## calcium copper oxide CaCu2O3 in Pmmn, orthorhombic, fluorine substituting for oxygen (4-fold site), 1 in every 24 substituted
HSE06 results
remark: doubtful: the cells may differ in a second way, such as a distortion that only some of them made, so their differences needn't come from the stated change
N(E) within ~0.4 eV of EF: 0.137 states/eV per atom

## Ge2Si3C3 in Pm, monoclinic, gallium substituting for germanium (site 2 of 2), 1 in every 8 substituted
HISS results
N(E) within ~0.4 eV of EF: 0.105 states/eV per atom

## intermetallic LaNb2Al4 in I4/mmm, tetragonal, neutral vacant lanthanum site, simulation box of 28 atoms
HSE06 results
N(E) within ~0.4 eV of EF: 0.559 states/eV per atom

## yttrium magnesium germanide Y2Mg3Ge2 in P-1, triclinic
r²SCAN results
N(E) within ~0.4 eV of EF: 0.465 states/eV per atom

## intermetallic RhPt2Ga2 in P-3m1, trigonal, neutral rhodium-on-gallium antisite defect, simulation box of 45 atoms
r²SCAN results
N(E) within ~0.4 eV of EF: 0.371 states/eV per atom

## TaFe4In in F-43m, neutral In vacancy, 24-atom cell
TPSS results
N(E) within ~0.4 eV of EF: 0.808 states/eV per atom
degree of spin polarisation around EF: -2.00 %
net μ_spin per cell: 26.73 μ_B
largest local magnetic moment (spin contribution): 2.023 μ_B

## TaMoN in P4/nmm, Co substituting for Mo, 1 in 8
PBEsol results
N(E) within ~0.4 eV of EF: 0.384 states/eV per atom
degree of spin polarisation around EF: 6.27 %
net μ_spin per cell: 1.643 μ_B
largest local magnetic moment (spin contribution): 1.140 μ_B

## Pt7Ag5 in P2/m
PBEsol results
N(E) within ~0.4 eV of EF: 0.864 states/eV per atom

## platinum palladium antimonide Pt4Pd3Sb in C2/m, monoclinic, lead substituting for antimony, 1 in every 4 substituted
HSE06 results
remark: doubtful: the k-mesh, or the interpolation on it, may be too coarse
N(E) within ~0.4 eV of EF: 0.698 states/eV per atom

## InAl3B4As8 in Cm, monoclinic, neutral vacant arsenic site (site 1 of 8), simulation box of 48 atoms
HSE06 results
N(E) within ~0.4 eV of EF: 0.059 states/eV per atom

## titanium nickel phosphide Ti5Ni4P4 in P-1, triclinic, neutral vacant titanium site (11-fold site), simulation box of 26 atoms
r²SCAN results
N(E) within ~0.4 eV of EF: 0.672 states/eV per atom

## Ti4MoC4N in R-3m, rhombohedral, sulfur substituting for nitrogen, 1 in every 4 substituted
HSE12 results
N(E) within ~0.4 eV of EF: 0.259 states/eV per atom

## intermetallic HfZn3Al3 in R-3m, rhombohedral
LDA results
N(E) within ~0.4 eV of EF: 0.346 states/eV per atom

## Ag2Cu in P-3m1, Ni substituting for Ag (site 2 of 3), 1 in 24
HSE06 results
N(E) within ~0.4 eV of EF: 0.236 states/eV per atom

## Sn3Si8C3 in Cm, monoclinic, neutral vacant silicon site (site 3 of 8), simulation box of 42 atoms
v2-sregTM results
N(E) within ~0.4 eV of EF: 0.239 states/eV per atom

## SnGe5Si8 in R3m, rhombohedral, neutral tin-on-germanium antisite defect (site 1 of 5), simulation box of 42 atoms
PBEsol results
N(E) within ~0.4 eV of EF: 0.107 states/eV per atom

## Ge6Si3C in Cm
MVS results
N(E) within ~0.4 eV of EF: 0.040 states/eV per atom

## Pd4NiCuSn2 in Pmmm, Ag substituting for Ni, 1 in 4
r²SCAN+rVV10 results
N(E) within ~0.4 eV of EF: 0.399 states/eV per atom

## Hf2Zr6CN7 in P-1, triclinic, niobium substituting for zirconium (site 3 of 3), 1 in every 12 substituted
AM05 results
N(E) within ~0.4 eV of EF: 0.304 states/eV per atom

## Pt3Te8 in R-3, neutral Te vacancy (2-fold site), 33-atom cell
r²SCAN+D3(BJ) results
N(E) within ~0.4 eV of EF: 0.462 states/eV per atom

## intermetallic CrCo2Zn2 in I4/mmm, tetragonal, neutral vacant chromium site, simulation box of 25 atoms
vdW-DF-cx results
N(E) within ~0.4 eV of EF: 0.850 states/eV per atom

## tungsten carbide W2C3 in Imm2, orthorhombic
N12 results
N(E) within ~0.4 eV of EF: 0.361 states/eV per atom

## C2Sn5Pb in Pmm2, orthorhombic
r²SCAN results
N(E) within ~0.4 eV of EF: 0.358 states/eV per atom

## dinickel germanide (Ni2Ge) in P63/mmc, hexagonal, arsenic substituting for germanium, 1 in every 12 substituted
PBEsol results
N(E) within ~0.4 eV of EF: 0.582 states/eV per atom

## intermetallic Hf5In2 in P-1, triclinic
HSE06 results
N(E) within ~0.4 eV of EF: 0.679 states/eV per atom

## Y6C2PS3 in C2/m, monoclinic, silicon substituting for carbon, 1 in every 6 substituted
PBEsol results
N(E) within ~0.4 eV of EF: 0.174 states/eV per atom

## zirconium tantalum tin selenide ZrTaSn2Se8 in P2/m, monoclinic
HSE06+D3(BJ) results
N(E) within ~0.4 eV of EF: 0.165 states/eV per atom

## hexagonal Mn3Ge in P63/mmc, Ir substituting for Ge, 1 in 6
LDA results
N(E) within ~0.4 eV of EF: 1.544 states/eV per atom
degree of spin polarisation around EF: 1.39 %
net μ_spin per cell: 37.16 μ_B
largest local magnetic moment (spin contribution): 2.216 μ_B

## GeSiCSn in Cm, monoclinic, gallium substituting for silicon (site 3 of 3), 16.7% Ga substitution
HSE06 results
N(E) within ~0.4 eV of EF: 0.076 states/eV per atom

## intermetallic Pd6Au5Ag in P2/m, monoclinic
HSE12s results
N(E) within ~0.4 eV of EF: 0.387 states/eV per atom

## In4S3Se3 in C2, monoclinic
PBEsol results
N(E) within ~0.4 eV of EF: 0.280 states/eV per atom

## L12 Ni3Ge in Pm-3m, cubic, antimony substituting for nickel, 16.7% Sb substitution
PBEsol results
N(E) within ~0.4 eV of EF: 0.637 states/eV per atom